First-principles data

Compound  System  Method  Remark  Result
surface reaction TiNF2(ads) → TiF2(ads) + N(ads) on TiN(100) with mixed N/Ti termination  -  rev-vdW-DF2  this method puts whole depositions too far uphill  reaction energy with each species adsorbed separately 2.51 eV
polar Pca2₁ phase of ZrO2 with 12.5 cat.% Lu and compensating vacancies on 3.12% of O sites  zero stress, one Zr28Lu4O62 special quasirandom structure (SQS)  HSE06  not checked against measurements; the polar phase is strongly distorted  theoretical energy band gap (counting any defect levels) 5.24 eV
SiGe (space group F-43m) doped with Tl to 1.5×10²¹ cm⁻³ (6.25% substitution of Ge)  ordered alloy phase, periodic dopants in the neutral charge state, undoped r2SCAN lattice vectors, spin-orbit effects omitted  r2SCAN  the same calculation in HSE06 missed its lab check  theoretical doped-minus-undoped band gap difference using the host-like band edges -0.194 eV
bare (110) face of tungsten  Mo(CO)6 adsorbed on a full inhibitor layer of pyridine (bound by pyridine → C5H4N* + ½ H2; 4.7 per nm²), less one molecule per cell,, 1.48 nm² slab cell, gas phase at 10 Pa  transition-state theory on r2SCAN+rVV10  not checked against measurements; with estimated vibrations  log10 of the fractional coverage of physisorbed or chemisorbed intact molecules in equilibrium with the gas at 250 °C, not counting reactions -4.7